DFT results

At the PET-OMAD-S+D3(BJ) (machine-learned potential) level, AgCuIn₂S₂Te₂ in C2, monoclinic shows a volume of 25.5 Å³ per atom.